Simulation summary

## rhombohedral Li2Ta4O11 (space group R-3c, #167)
DFT (r2SCAN) results
magnetic moment: 0.00 μB per atom

## tetragonal Na4US5 (space group I4/m, #87)
DFT (r2SCAN) results
magnetic moment: 0.00 μB per atom

## orthorhombic BiAsS3 (space group Pnma, #62)
DFT (r2SCAN) results
magnetic moment: 0.00 μB per atom

## FeSc3O6 (space group R-3)
DFT (r2SCAN) results
remark: the magnetic order is undecided
magnetic moment: 0.00 μB per atom

## La2SnAs (space group Cmcm)
DFT (r2SCAN) results
magnetic moment: 0.00 μB per atom

## rhombohedral Al2GeTe (space group R-3m, #166)
r2SCAN+rVV10 results
magnetic moment: 0.00 μB per atom

## monoclinic Er3PdGe3 (space group C2/m, #12)
DFT (r2SCAN) results
remark: 4f moments left out
magnetic moment: 0.00 μB per atom

## Ni3Si2O5(OH)4 (space group P31m)
DFT (r2SCAN) results
remark: the magnetic order is undecided
magnetic moment: 0.33 μB per atom

## orthorhombic Na2HoWO4(PO4) (space group Ibca, #73)
DFT (r2SCAN) results
remark: 4f moments left out
magnetic moment: 0.00 μB per atom

## Ba24Sc23O56(AsO4) (space group Pm)
DFT (r2SCAN) results
magnetic moment: 0.00 μB per atom

## trigonal Hf2Zr3N4 (space group P-3m1, #164)
DFT (r2SCAN) results
magnetic moment: 0.00 μB per atom

## tetragonal ordered Mg0.4Zn0.6Se (space group I-4m2, #119)
r2SCAN+rVV10 results
magnetic moment: 0.00 μB per atom

## trigonal Sb2Te3 (space group P-3m1, #164)
r2SCAN+D4 results
magnetic moment: 0.00 μB per atom

## 4H-SnS2 (space group P6_3mc, #186)
r2SCAN+rVV10 results
magnetic moment: 0.00 μB per atom

## NOF (space group P212121)
r2SCAN+rVV10 results
magnetic moment: 0.00 μB per atom

## orthorhombic Gd2Pt (space group Pnma, #62)
DFT (r2SCAN) results
remark: the magnetic order is undecided
magnetic moment: 5.08 μB per atom

## SrAl2As2O7 (space group R32)
DFT (r2SCAN) results
magnetic moment: 0.00 μB per atom

## cubic perovskite PbZrO3
B3LYP results
magnetic moment: 0.00 μB per atom

## rhombohedral Zr2Ni2GaSb (space group R3m, #160)
r2SCAN+rVV10 results
magnetic moment: 0.00 μB per atom

## orthorhombic Ba2CoF6 (space group Cmce, #64)
DFT (r2SCAN) results
magnetic moment: 0.00 μB per atom

## cubic Cu12Nb3SbTe16 (space group I-43m, #217)
HSEsol results
magnetic moment: 0.00 μB per atom

## cubic Tb3InC (space group Pm-3m, #221)
DFT (r2SCAN) results
remark: 4f moments left out
magnetic moment: 0.00 μB per atom

## orthorhombic ScC (space group Pnma, #62)
DFT-PBEsol results
magnetic moment: 0.00 μB per atom

## rhombohedral Fe8Ir (space group R-3, #148)
DFT (r2SCAN) results
magnetic moment: 2.49 μB per atom